DFT results

According to PET-OMat-S (machine-learned potential), Ni2ZnHgGa2 in Pmmm (1 + 1 superlattice) has a shear modulus (Hill average) of 32.00 GPa, a Young's modulus (Hill average) of 86.13 GPa, a highest zone-centre vibration of the computed cell of 262.1 cm⁻¹, a Poisson's ratio (Hill average) of 0.346, a longitudinal speed of sound in a polycrystal of 3.941 km/s and a transverse speed of sound in a polycrystal of 1.914 km/s.

According to PET-OMat-S (machine-learned potential), Ca2La2Zn2Al in R3m (4 + 4 superlattice) has a volume of 28.9 Å³ per atom.